Calculated properties

Calculations on Zn2SnO4 (P4122) doped with 3.1×10^21 cm^-3 Mo on Sn sites (25% substitution) (periodic dopants in charge state q = 0, undoped lattice parameters from r2SCAN, w/o SOC) with r2SCAN (remark: not checked against measurements) yield a mean energy of the majority-spin Mo d level in the conduction band above the valence band edge of 2.74 eV, an onset of the majority-spin Mo d-derived states in the conduction band above the VBM of 2.51 eV, an E_top(majority-spin Mo d, CB) − E_VBM of 2.94 eV, a filling of the majority-spin Mo d level in the conduction band of 0.0 % and a share on Mo of the majority-spin Mo d level in the conduction band of 75 %.

With r2SCAN, we obtain for rutile GeO2 (P42/mnm) with Mo on 2.08% of the Ge sites (7.5×10²⁰ cm⁻³) (periodic array of neutral dopants, at the undoped r2SCAN lattice, no spin-orbit coupling) (remark: not checked against measurements) a mean energy of the majority-spin Mo d level in the conduction band above the valence band edge of 2.77 eV, an onset of the majority-spin Mo d-derived states in the conduction band above the VBM of 2.77 eV, an E_top(majority-spin Mo d, CB) − E_VBM of 2.77 eV, a filling of the majority-spin Mo d level in the conduction band of 0.0 % and a share on Mo of the majority-spin Mo d level in the conduction band of 76 %.